First-principles data

## orthorhombic PtSi, (001) slab, 14.8 Å film
rev-vdW-DF2 results
work function: 4.9 eV
measured: PtSi (Pnma): work function = 5.4 eV (300 K)

## HfTi2N3 [Immm], (010) surface, 4.4 Å film
DFT (PBE) results
work function: 2.7 eV

## VWGe2Si2 [P4/mmm], (110) surface, 9.1 Å film
DFT (r2SCAN) results
work function: 4.2 eV

## Al₂Cu [#164], (11-20) slab, 5.7 Å film
DFT (LDA) results
work function: 4.6 eV

## B₂V₃ [#127], (100) slab, 11.5 Å film
DFT (PBE) results
work function: 4.1 eV

## CrMo₂N₄W [#164], (11-20) slab, 4.2 Å film
DFT (LDA) results
remark: doubtful
work function: 4.5 eV

## AgAs₂BaRh [#119], (100) slab, 8.9 Å film
DFT (PBEsol) results
work function: 3.9 eV

## MoN₂V [#187], (11-20) slab, 7.1 Å film
DFT (LDA) results
work function: 4.3 eV

## LiNiO2 [I41/amd], (001) surface, 6.3 Å film
DFT (PBE) results
work function: 5.0 eV

## RuCo4 [C2/m], (001) surface, 15.8 Å film
DFT (r2SCAN) results
remark: doubtful
work function: 4.4 eV

## Co₂InSb [#4], (100) slab, 9.9 Å film
DFT (PBEsol) results
work function: 4.2 eV

## Ni3Fe, (111) film, about 10 Å thick, with Pt for the outermost Ni
DFT (PBEsol) results
work function: 5.5 eV